Simulation summary

- gaseous ReO(NH2), name: amidooxorhenium: ωB97M-V//ωB97X-D3(BJ) ΔE for cation relaxation from the neutral equilibrium structure -0.05 eV
- a-In–Ga–Zn–O with cation ratio In:Ga:Zn = 3:2:1, Ga atom (bonded to 4 O; 3.83 Å from the defect) at an O vacancy holding two H (charge 0; as two H on metals; the missing O was bonded to 2 In and 1 Zn; nearest metals In at 2.0 Å, Zn at 2.3 Å, In at 2.4 Å, Ga at 2.8 Å and Ga at 3.4 Å): DFT-r2SCAN (remark: not checked against measurements; a learned potential made the glass; with the core hole its sign may differ) initial-state ΔBE(Ga 1s) vs. the Ga mean in the defect-free film 0.04 eV, ΔE$_B$(Ga 1s, initial state) with respect to the same site in the defect-free cell 0.07 eV
- first intermediate in the cleavage of the Si–O bond of the SiO$_2$ cluster model Si(OSiH$_3$)F$_2$-OSiH$_3$ by HF in aqueous solution, 2 further explicit waters, etchant at 1 mol/L, associative path; at this point: adduct: ωB97M-V/SMD//B3LYP-D4 Wiberg bond index of the Si–O bond to the leaving group 0.66, central Si atomic charge (IAO) 2.00 e, net atomic charge of the leaving O from IAO population analysis -1.01 e
- Mo(110)-(2×1)-O (θ = 1/2, 3-fold hollow sites), surface O atom (bonded to 3 Mo, and to Zr of the adsorbate; 0.1 Å above the adsorbate-free surface's top heavy atom; one of 2 alike) beside reacted ZrCp(NMe2)3 (split into C9H17N2Zr (on Mo and O) and C2H6N (on Mo)), adsorbed at an areal density of 0.89/nm²: r2SCAN on r2SCAN+rVV10 geometries (remark: other products may be lower) net Bader charge of the oxygen atom in the ground state -1.21 e, final-state partial charge on O from Bader analysis, including the charge of the core hole -0.81 e, CLS_max − CLS_min for O 1s over like atoms (initial state) 0.08 eV
- O-vacancy defect near the interface of an amorphous Al$_2$O$_3$ film on amorphous In$_3$GaZn$_2$O$_8$, 0.4 Å into the amorphous In3GaZn2O8 from interface 1, total charge 0, reaction: the O vacancy + H2 → 2 H on its cations: r2SCAN+rVV10 + transition-state theory with a kT/h prefactor (remark: one path at one site in one model; not checked against measurements) log10(k$_{forward}$ [s⁻¹]), ZPE included, at 125 °C 5.1, log10(k$_{forward}$ [s⁻¹]), ZPE included, at 400 °C 8.5, log10 k$_r$ (s⁻¹, ZPE-corrected, T = 125 °C) -1.7, log10 k$_r$ (s⁻¹, ZPE-corrected, T = 400 °C) 4.5
- Ru$_{35}$Al$_{65}$ with an amorphous structure, quenched from the liquid, stationary atoms: LDA + Kubo-Greenwood on PBEsol geometries (remark: the same calculation in r2SCAN missed its lab check on glasses; the true value may be far higher, owing to localization; one sample is partly crystalline; a learned potential made the glass) electrical resistivity in the T → 0 limit 320 μΩ-cm
- the gas-phase reaction RuO4 + HOSiH2OSiH2OH → RuO3(OSiH2OSiH2OH)(OH), path: proton relay through the neighboring OH; second reactant: a molecular model of a pair of neighbouring silanols; surface modeled: silica: ωB97M-V//ωB97X-D3(BJ) quantum tunnelling correction factor at 100 °C from the Eckart model for the highest transition state 1.5, quantum tunnelling correction factor at 200 °C from the Eckart model for the highest transition state 1.3, quantum tunnelling correction factor at 300 °C from the Eckart model for the highest transition state 1.2, quantum tunnelling correction factor at 400 °C from the Eckart model for the highest transition state 1.1
- m-HfO$_2$, complex of substitutional N on the O site and substitutional N on the O site, charge +1, spin 1/2, on the O site with 3 Hf at a mean 2.08 Å and the O site with 3 Hf at a mean 2.08 Å, about C1 symmetry, nucleus: Hf with 6 O at 2.04 to 2.26 Å and 1 N at 2.19 Å, 3.04 Å from the atom with the most spin: r2SCAN on HSE06 geometries (remark: the isotropic part lacks core polarization) A$_{iso}$(¹⁷⁷Hf) 81.0 MHz, dipolar ¹⁷⁷Hf hyperfine coupling constant T (A∥ = a$_{iso}$ + 2T) 6.01 MHz
- Cl-covered Si(001)-2×1, reaction SiH2(g) + Cl* → SiH2Cl* (insertion in a surface bond) at a surface Ge atom next to Ge, in-plane supercell area 2.36 nm²: rev-vdW-DF2//r2SCAN+rVV10 (remark: not checked against measurements; a lower path may exist; a structure isn't fully relaxed) saddle-point energy relative to the separated reactants -1.75 eV
- dissociative attachment process e + SnH$_3$I → I + SnH$_3$⁻ in the gas phase: CCSD(T)//ωB97X-D3(BJ) (remark: not checked against measurements) thermodynamic energy threshold E$_{thr}$ at 0 K 0.84 eV
- SiO2 on Si(111), O atom (bonded to 2 Si at 1.62 Å with an angle of 130°; 2.8 Å from the defect's centre; 2.4 Å into the amorphous SiO2 from the interface) at an O vacancy (charge 0; 3.8 Å into the amorphous SiO2 from the interface) in a stack: PBEsol ΔSCF on HSE06 geometries (remark: atoms' shifts narrowly missed their lab check; one small model of the interface) O 1s binding energy shift with respect to the same atom without the defect 0.08 eV, initial-state term of ΔE$_B$(O 1s) relative to the same atom in the defect-free model 0.13 eV, final-state contribution to the O 1s core-level shift relative to the same atom without the defect -0.05 eV
- the reaction CH3C(O)NCH* + O* → CH3C(O)NC* + OH* on Ru(0001): r2SCAN+rVV10//rev-vdW-DF2 (remark: the same calculation in rev-vdW-DF2 missed its lab check) activation energy E$_a$ (reference: reactants adsorbed separately) 1.82 eV
- Lu$_3$Pd$_4$ in #148, crystal structure from r2SCAN: LAK areal ballistic conductance for transport normal to the (0001) plane 0.320 ×10¹⁵ S/m², areal ballistic conductance for transport normal to the (10$\bar{1}$0) plane 0.339 ×10¹⁵ S/m², areal ballistic conductance for transport normal to the (11$\bar{2}$0) plane 0.343 ×10¹⁵ S/m², areal ballistic conductance for transport normal to the (10$\bar{1}$1) plane 0.328 ×10¹⁵ S/m²
- bare W(100), one impact of a neutral 15 eV He atom, incident along the normal, on a line that passes 1.45 Å from W at the top and 1.70 Å from W at the top, slab at 0 K, depths below the host's highest atom, negative above it: r2SCAN molecular dynamics (remark: one trajectory, not a mean) instantaneous penetration depth of the projectile at 17 fs 0.53 Å, instantaneous penetration depth of the projectile at 18.9 fs 0.49 Å, instantaneous penetration depth of the projectile at 27.5 fs -0.32 Å, instantaneous penetration depth of the projectile at 33.5 fs -1.14 Å, instantaneous penetration depth of the projectile at 41.7 fs -2.51 Å, instantaneous penetration depth of the projectile at 47 fs -3.44 Å
- NiAl in #221, Pd dissolved, chemical potentials bounded by the elemental phases or spontaneous vacancy formation, competing compounds not considered: RPBE on r2SCAN geometries (remark: the same calculation in r2SCAN missed its lab check; this route is in doubt) Ni-rich equilibrium activation enthalpy of diffusion via V_Ni, with its most stable site as the zero of energy 3.61 eV, activation energy for Al-vacancy-mediated diffusion at equilibrium under Ni-rich conditions, referenced to the most stable site 2.53 eV, activation energy for Ni-vacancy-mediated diffusion at equilibrium under Al-rich conditions, referenced to the most stable site 2.34 eV, Al-rich equilibrium activation enthalpy of diffusion via V_Al, with its most stable site as the zero of energy 5.43 eV
- gaseous AlMe(OEt), name: ethoxo(methyl)aluminium: r2SCAN-D4//ωB97X-D3(BJ) (remark: not checked against measurements) vertical ionization energy 7.31 eV, ionization energy (adiabatic) 6.45 eV, vertical EA 0.65 eV, adiabatic electron affinity 0.95 eV, vertical electron detachment energy of the anion 1.20 eV